| Crystal | Case | Functional | Remark | Result |
|---|---|---|---|---|
| free-standing (100) slab of polar orthorhombic (Pca21) ZrO<sub>2</sub> with 3 cation layers | polar axis c, bare | PBEsol on r2SCAN+rVV10 geometries | not checked against measurements; the film left that phase as it relaxed, and what it became depends on the search | slab energy in excess of the bulk crystal divided by the total area of both surfaces 1.357 J m⁻²; energy measured from that of the bulk P21/c monoclinic structure 778.9 meV per cation; magnitude of the vacuum-level step across the film 0.01 eV |
| dissociation of adsorbed MoO<sub>2</sub>(NH<sub>3</sub>)Br<sub>2</sub> into adsorbed MoO<sub>2</sub>(NH<sub>2</sub>)Br<sub>2</sub> and H on Mo/N-terminated β-Mo<sub>2</sub>N(001) | - | harmonic transition-state theory on RPBE//rev-vdW-DF2 | a much lower path may exist | log10 of the rate constant of the forward reaction in s⁻¹ at 200 °C -6.2; log10 of the rate constant of the forward reaction in s⁻¹ at 300 °C -2.8; log10 of the rate constant of the forward reaction in s⁻¹ at 400 °C -0.5; log10 k<sub>b</sub> (s⁻¹ per site, unit coverages) at 300 °C -1.3 |